Calculated properties

We ran MACE-MPA-0 (machine-learned potential) on TiMoCN (#156) and found that its ΔHf is -0.63 eV per atom.

We ran DFT (PBEsol) on Ga3As2Sb (#156) (-1% (0001) biaxial strain) and found that its calculated band gap is 0.00 eV.

We ran DFT (PBE) on AlGaO3 (#148) and found that its hole effective mass (harmonic mean over directions) is 1.628 m_e.

When 1T-PdTe2 is calculated with r2SCAN+rVV10, the average DOS within approximately ±0.2 eV of the Fermi level is 0.465 states/eV per atom and the avg. Fermi velocity vF is 6.779 10⁵ m/s.

When GeSi3O8 (Cmmm) (-2.25% uniaxial strain along [010], other dimensions held) is calculated with DFT (PBE), the conduction-band effective mass is 0.42 m_e.

When ordered Sn0.25Si0.75 (#156) (fixed GeSi3 cell) is calculated with r2SCAN meta-GGA, the average DOS within approximately ±0.2 eV of the Fermi level is 0.096 states/eV per atom.

When AgCoO2 (R-3m) (+4.5% shear strain between [0001] and [11-20]) is calculated with DFT (PBEsol), the mean NN distance is 1.948 Å, the minimum distance from Ag to its nearest neighbors is 2.117 Å and the longest Ag bond length in the first coordination shell is 2.117 Å.

We ran DFT (PBEsol) on Ge3N4 (#159) (+2.4% uniaxial deformation along [0001]) and found that its mean ε_trans is -0.605 %.